Simulation summary

[DFT-PBEsol] 2H-CuScO₂: static relative permittivity = 13.6
[DFT-PBEsol] In₃Sc₅N₈ in No. 166: static relative permittivity = 44.4
[DFT-PBEsol] strontium zincate (SrZnO₂) in No. 166, +1% biaxial strain in the (10-10) plane: static relative permittivity = 7.2
[DFT (r2SCAN)] InNa₃P₂O₈ in No. 12: static relative permittivity = 12.3
[DFT (r2SCAN)] zinc zirconate (ZnZrO₃) in No. 148, on the lattice of ZnTiO3: static relative permittivity = 14.7
[LDA+U] CdMgO₂ in No. 166: static relative permittivity = 14.3
[DFT-PBEsol] Ga₂Mg₃O₆ in No. 160, -0.8% biaxial strain in the (0001) plane: static relative permittivity = 11.0
[DFT (r2SCAN)] Zn2SSe in P-4m2, +0.8% biaxial strain in the (001) plane: static relative permittivity = 9.1
[DFT (r2SCAN)] TaCs₂SCl₅ in No. 107: static relative permittivity = 5.9
[DFT-PBEsol] Al₂CuSe₃I in No. 8, at 4 GPa (remark: doubtful): static relative permittivity = 9.0
[DFT-PBEsol] Li2InGaO4 in I-4: static relative permittivity = 7.8
[DFT-PBEsol] zinc orthosilicate-III in No. 62, -0.5% biaxial strain in the (010) plane: static relative permittivity = 6.9; vs expt.: unstrained Zn2SiO4 (willemite, R-3): static permittivity 6.6 (ceramic, microwave frequency)